Computed values

Formula; Case; Method; Remark; Result
N vacancy with added O near the SiO2/GaN(1-100) interface; at a depth of 0.5 Å in the GaN from interface 1; HISS; "one site in one model; includes a wider rearrangement of the stack; not checked against measurements"; E_bind of O (isolated-atom reference, positive = stable against loss of the atom), same charge +1 with and without the atom 7.38 eV
amorphous In-Zn-O with In:Zn = 2:1; "H atom (neighbours In at 1.77 Å (which has 4 O), In at 2.40 Å (5 O); nearest O at 2.75 and 2.79 Å) at an O vacancy holding one H (charge -1; as H on metal; the missing O was bonded to 3 In and 1 Zn; nearest metals In at 1.8 Å, In at 2.3 Å, Zn at 2.7 Å, In at 3.7 Å and In at 3.8 Å)"; HSE06 on r²SCAN geometries; "such values missed their lab check, which had only other elements; a learned potential made the glass; it may ionize in a larger cell; metals trap two of the electrons, and in HSE06 such forms are almost never as stable as charge +1"; "²H quadrupole coupling constant C_Q 0.050 MHz; electric-field-gradient (EFG) asymmetry η 0.24"
Si; As_{Si}-Si_{i}, net magnetization 1 μB (q = +2), 0 μB (q = +1), metastable geometry for q = +1; DD-r²SCAN; "one charge is never the lowest (negative U); it has rearranged away from the named sites; the pair isn't bound at some charges"; "configuration coordinate displacement ΔQ for the +2/+1 transition 2.72 amu^½ Å; maximum atomic displacement between charge states +2 and +1 0.48 Å"
β-ZrF4(100) with one added ZrF4 unit; reaction Zr* + 4 F* + iPrOH(g) → ZrF3(OiPr)(g) + HF(g) at the added Zr atom (originally bonded to 6 F), 1.54 nm^2 surface supercell; r²SCAN+rVV10; this method missed its lab check on which materials etch; overall reaction energy, normalised to the number of atoms removed 2.39 eV